DFT results

DFT (r2SCAN) run on AgCo3CrSe5 (space group R3m) finished: largest atomic moment = 2.93 μB, magnetisation = 0.00 T, lead of parallel spins over the best other order = -107 meV per magnetic atom
G₀W₀@r2SCAN run on monoclinic BeClH (space group No. 14), start: r²SCAN finished: least direct gap by G0W0 from r2SCAN = 8.74 eV, excess of the least direct gap over the band gap by G0W0 from r2SCAN = 0.00 eV